- In$_3$GaP$_4$ (space group P$\bar{4}$3m, cubic), Ag substituting for In: r2SCAN, against HSE06's band edges acceptor CTL w.r.t. VBM 0.40 eV, depth of the defect's deepest level from the nearer band edge 0.68 eV
- MoIn15As16 (space group Fmm2): HSEsol enthalpy of formation -0.3 eV atom⁻¹
- Cu$_4$InP$_{10}$(10$\bar{1}$1) surface (space group R3m, rhombohedral): r²SCAN r2SCAN energy change on adsorption of H$_2$ without dissociation -0.17 eV
- alpha-BaAlF$_5$: an estimate of Ce³⁺'s light (r2SCAN+U ΔSCF and a learned potential's force constants, scaled to measurement) estimated Ce³⁺ 5d→4f emission energy 4.38 eV
- CaGeF$_6$ (space group R$\bar{3}$, rhombohedral): r²SCAN density ρ 3.28 g/cm3, E$_{compound}$ − E$_{competing}$ phases -38 meV per atom, E$_{coh}$ per atom 4.71 eV atom⁻¹
- ZrB$_{12}$(111) surface (space group Fm$\bar{3}$m, cubic): r²SCAN surface formation energy 3.0 J/m2
- Al$_5$C$_3$N(0001) surface (space group P6$_3$/mmc, hexagonal): r²SCAN surface formation energy 1.0 J/m2
- double perovskite Sr$_2$CeIrO$_6$: r²SCAN density ρ 7.10 g/cm3, E$_{compound}$ − E$_{competing}$ phases 15 meV per atom, E$_{coh}$ per atom 5.81 eV atom⁻¹, DOS at E$_F$ 0.16 per eV per atom
- GdHf$_2$N$_3$ (space group P$\bar{3}$m1, trigonal): r²SCAN particle elongation (Gibbs–Wulff construction) 1, equilibrium morphology flatness 1.04, largest {hkl} Wulff area fraction 83 %, weighted surface energy of the Wulff shape 1.562 J/m2, formation energy of a 5 nm nanoparticle -1.721 eV atom⁻¹, sphericity of the equilibrium crystal shape 0.84
- LiV$_2$O$_4$ spinel: r²SCAN density ρ 4.15 g/cm3, E$_{compound}$ − E$_{competing}$ phases 12 meV per atom, E$_{coh}$ per atom 5.80 eV atom⁻¹, DOS at E$_F$ 0.15 per eV per atom
- Th$_3$Ni$_3$Sb$_4$ (space group I$\bar{4}$3d, cubic): HSE06+D3 calculated E$_{gap}$ 1.0 eV
- Zn$_2$Si$_2$SbP$_3$(001) surface (space group C2, monoclinic): r²SCAN IP 5.0 eV
- Li$_2$PbO$_3$(131) surface (space group C2/c, monoclinic): r²SCAN surface formation energy 0.7 J/m2
- BiSc8S4 (space group I4/m): r2SCAN+rVV10 net spin moment 0.0 μB/atom
- Sr$_3$MgTe$_4$ (space group P4/mmm, tetragonal): r2SCAN+rVV10 K$_0$ 38 GPa
- ZrPdAl$_2$(112) surface (space group Cmcm, orthorhombic): r²SCAN vacuum work function 4.4 eV